Simulation summary

| Crystal | System | Method | Bond length averaged over the stretching bonds [angstrom] |
|---|---|---|---|
| α-cristobalite SiO2(101) with 4.9 single silanols per nm² | band of the Si-O stretch of OH bonded to Si (mixed with the motion of the slab's own bonds; bend of OH bonded to Si; the higher in wavenumber of 2 such; 6 modes per cell) at the reacting site before the step O-MoOCl3* + H2O → O-MoOCl2(OH)* + HCl (earlier: MoOCl4 binds at O-H and loses Cl as HCl), 1.6 nm² cell | rev-vdW-DF2 | 1.635 |